Computed values

the reaction Ti(CH3)Cl3* → Ti(CH2)Cl3* + H* on Si-terminated C54-TiSi2(111) precovered with 17.6 Ti per nm², 1.36 nm² cell; rev-vdW-DF2 (remark: this method missed its lab check on clean surfaces' barriers; the program warned about an electronic state; the clean surface was searched harder than the layer; the clean surface's value is doubtful); change in apparent activation energy relative to the clean surface, both measured from the gas phase -5.00 eV
AlI3* decomposition to AlI2* + I* over Al/Ir-terminated IrAl(110) with 15.6 atoms/nm² of predeposited iridium, surface cell area 1.02 nm²; rev-vdW-DF2 (remark: this method missed its lab check on clean surfaces' barriers; the clean surface's value is doubtful); change in apparent activation energy relative to the clean surface, both measured from the gas phase -0.21 eV
the reaction Si2Cl6* → 2 SiCl3* on Ni/Si-terminated NiSi(111) precovered with 1.9 acac per nm², 1.54 nm² cell, acac: acetylacetonate; r2SCAN+rVV10//rev-vdW-DF2 (remark: the same calculation in rev-vdW-DF2 missed its lab check on clean surfaces' barriers; DFT didn't follow the whole path; the clean surface's cell may differ in width; the clean surface's value is doubtful; further bonds break past the saddle; it binds differently on the clean surface); change in apparent activation energy relative to the clean surface, both measured from the gas phase 0.49 eV
Rh(CH2CHCH2)(CO)2* → Rh(CO)2* + CH2CHCH2* on NH-precovered Rh(211) (7.5 NH/nm²), surface cell area 1.07 nm²; rev-vdW-DF2 (remark: this method missed its lab check on clean surfaces' barriers; the layer rearranges into a higher form than its reference, and a lower one may exist; the clean surface's value is doubtful); change in apparent activation energy relative to the clean surface, both measured from the gas phase 2.50 eV
bond scission step AlI3* → AlI2* + I* on the Al/Sc-terminated (111) facet of Al3Sc at an initial coverage of 8.6 Cl* per nm², surface cell area 1.16 nm²; rev-vdW-DF2 (remark: this method missed its lab check on clean surfaces' barriers; the saddle has no imaginary mode on a rigid slab; it binds differently on the clean surface); change in apparent activation energy relative to the clean surface, both measured from the gas phase 2.52 eV
dissociation of adsorbed Si2Cl6 into 2 SiCl3* on Si-terminated CoSi2(111) precovered with 1.8 PF3 nm⁻², surface cell area 1.12 nm²; rev-vdW-DF2 (remark: this method missed its lab check on clean surfaces' barriers; a lower path, on which other bonds change too, may exist; only an estimate, as no saddle converged; the clean surface's value is doubtful); change in apparent activation energy relative to the clean surface, both measured from the gas phase 0.34 eV
H2O* dissociation to OH* and H* on the Ir(111) surface with 1.9 preadsorbed EtCp ligands per nm², surface cell area 1.61 nm²; rev-vdW-DF2 (remark: this method missed its lab check on clean surfaces' barriers; it binds differently on the clean surface; the clean surface's cell may differ in width); change in apparent activation energy relative to the clean surface, both measured from the gas phase -0.04 eV
SiH3N(CH3)2* scission to SiH2N(CH3)2* + H* on Si-terminated IrSi (011) (axis convention b < a < c) precovered by 19.1 Ir nm⁻², surface cell area 1.57 nm²; optB88-vdW//rev-vdW-DF2 (remark: the same calculation in rev-vdW-DF2 missed its lab check on clean surfaces' barriers; the saddle is mainly another motion than the bond's breaking; the clean surface's value is doubtful); change in apparent activation energy relative to the clean surface, both measured from the gas phase -0.17 eV
reaction AlCl3* → AlCl2* + Cl* on Al-terminated θ-CuAl2(001) precovered with 2.2 dmap per nm², 1.83 nm² cell, dmap: 1-dimethylamino-2-propoxide; rev-vdW-DF2 (remark: this method missed its lab check on clean surfaces' barriers; the layer rearranges into a higher form than its reference, and a lower one may exist; the clean surface's cell may differ in width); change in apparent activation energy relative to the clean surface, both measured from the gas phase 0.10 eV
elementary step (CH3)2NNH2* → N(CH3)2* + NH2* over Ru(0001) at a PhEt precoverage of 1.3 per nm², 1.59 nm² cell, PhEt: ethylbenzene; rev-vdW-DF2 (remark: this method missed its lab check on clean surfaces' barriers; the clean surface's cell may differ in width); change in apparent activation energy relative to the clean surface, both measured from the gas phase 0.40 eV
dissociation of adsorbed N2H4 into adsorbed NH2NH and H on (CH3)3CN-precovered Mo(321) (3.0 (CH3)3CN per nm²), surface cell area 1.67 nm²; optB88-vdW//rev-vdW-DF2 (remark: the same calculation in rev-vdW-DF2 missed its lab check on clean surfaces' barriers; the layer has a lower arrangement that the search missed; the search may have missed a lower arrangement of the layer; the clean surface's cell may differ in width); change in apparent activation energy relative to the clean surface, both measured from the gas phase 0.19 eV
reaction H2* + Cl* → HCl* + H* on Al-terminated γ-TiAl(110) precovered with 11.0 Cl per nm², surface cell area 1.37 nm²; RPBE//rev-vdW-DF2 (remark: the layer has a lower arrangement that the search missed; the barrier may be too high, as the path starts above the reactants' lowest state; the surface itself rearranges; the layer rearranges into a lower form than its reference; may include a further rebuilding of the surface; the layer is metastable); change in apparent activation energy relative to the clean surface, both measured from the gas phase 1.82 eV
SiH3CH3* dissociation into SiH2CH3* and H* on Si-terminated NbSi2(10-12) with 16.3 preadsorbed F atoms per nm², surface cell area 1.53 nm²; r2SCAN+rVV10//rev-vdW-DF2 (remark: the same calculation in rev-vdW-DF2 missed its lab check on clean surfaces' barriers; the layer has a lower arrangement that the search missed; the surface itself rearranges; the layer rearranges into a higher form than its reference, and a lower one may exist; may include a further rebuilding of the surface; it binds differently on the clean surface); change in apparent activation energy relative to the clean surface, both measured from the gas phase 2.12 eV
dissociation of adsorbed W(CH3)6 into W(CH2)(CH3)5* and H* on Si-terminated WSi2(112) (tetragonal phase) bearing 4.8 CH3 per nm², surface cell area 1.24 nm²; r2SCAN+rVV10//rev-vdW-DF2 (remark: the same calculation in rev-vdW-DF2 missed its lab check on clean surfaces' barriers; a lower path, on which other bonds change too, may exist; the clean surface's value is doubtful); change in apparent activation energy relative to the clean surface, both measured from the gas phase 1.93 eV
reaction HCl* → Cl* + H* on Si-terminated Mo3Si(110) precovered with 11.8 O per nm², surface cell area 1.35 nm²; rev-vdW-DF2 (remark: this method missed its lab check on clean surfaces' barriers; the layer has a lower arrangement that the search missed; the surface itself rearranges; the clean surface's value is doubtful); change in apparent activation energy relative to the clean surface, both measured from the gas phase 0.61 eV
reaction SiH3N(CH3)2* → N(CH3)2* + SiH3* on Ru/Si-terminated CsCl-type RuSi(110) precovered with 12.3 O per nm², surface cell area 0.97 nm²; RPBE//rev-vdW-DF2 (remark: the surface itself rearranges; counts from the reactant's rearranged layer; the top may be too high, as its layer is in a higher form than the reactant's; the search may have missed a lower arrangement of the layer; may include a further rebuilding of the surface; it binds differently on the clean surface); change in apparent activation energy relative to the clean surface, both measured from the gas phase 2.71 eV
the reaction Ni(dmap)2* → Ni(CH3N(CH3)CH2C(CH3)O)(dmap)* + H* on Al/Ni-terminated NiAl(110) precovered with 12.2 Al per nm², 1.64 nm² cell, dmap: 1-dimethylamino-2-propoxide; RPBE//rev-vdW-DF2 (remark: the clean surface was searched harder than the layer; only an estimate, as no saddle converged; further bonds break past the saddle); change in apparent activation energy relative to the clean surface, both measured from the gas phase -0.63 eV
H2O* scission to OH* + H* on Si-terminated PtSi (011) (axis convention b < a < c) precovered by 7.6 O nm⁻², surface cell area 1.58 nm²; r2SCAN+rVV10//rev-vdW-DF2 (remark: the same calculation in rev-vdW-DF2 missed its lab check on clean surfaces' barriers; the layer has a lower arrangement that the search missed; the surface itself rearranges; counts from the reactant's rearranged layer; may include a further rebuilding of the surface); change in apparent activation energy relative to the clean surface, both measured from the gas phase 0.04 eV
reaction Si2H6* → 2 SiH3* on Co/Si-terminated CoSi(100) precovered with 1.9 (EtCp) per nm², surface cell area 1.56 nm²; r2SCAN+rVV10//rev-vdW-DF2 (remark: the same calculation in rev-vdW-DF2 missed its lab check on clean surfaces' barriers; the barrier may be too high, as the path starts above the reactants' lowest state; a lower path, on which other bonds change too, may exist; the slab's lower magnetic state isn't used; the clean surface's value is doubtful; the clean surface's cell may differ in width); change in apparent activation energy relative to the clean surface, both measured from the gas phase 0.75 eV
reaction TaBr* → Ta* + Br* on Al-terminated Al3Ta(110) precovered with 9.3 C per nm², surface cell area 1.4 nm²; optB88-vdW//rev-vdW-DF2 (remark: the same calculation in rev-vdW-DF2 missed its lab check on clean surfaces' barriers; the layer has a lower arrangement that the search missed; the surface itself rearranges; the search may have missed a lower arrangement of the layer; may include a further rebuilding of the surface); change in apparent activation energy relative to the clean surface, both measured from the gas phase -1.89 eV
the reaction SiH2Cl2* → SiHCl2* + H* on Si-terminated MnP-type RhSi(011) (axes b < a < c) precovered with 4.4 PF3 per nm², 1.58 nm² cell; RPBE//rev-vdW-DF2 (remark: it binds differently on the clean surface); change in apparent activation energy relative to the clean surface, both measured from the gas phase 1.38 eV
the reaction Ru(acac)2(CO)2* → Ru(acac)(CO)2* + acac* on Al-terminated RuAl(100) precovered with 2.5 CH3 per nm², 1.61 nm² cell, acac: acetylacetonate; optB88-vdW//rev-vdW-DF2 (remark: the same calculation in rev-vdW-DF2 missed its lab check on clean surfaces' barriers; the clean surface was searched harder than the layer; it binds differently on the clean surface); change in apparent activation energy relative to the clean surface, both measured from the gas phase -0.06 eV
the reaction Si2Cl6* → SiCl2SiCl3* + Cl* on Ni-terminated δ-Ni2Si(100) (axes b < a < c) precovered with 3.8 Cl per nm², 1.05 nm² cell; rev-vdW-DF2 (remark: this method missed its lab check on clean surfaces' barriers; the layer rearranges into a higher form than its reference, and a lower one may exist; DFT didn't follow the whole path; the clean surface's value is doubtful); change in apparent activation energy relative to the clean surface, both measured from the gas phase 0.16 eV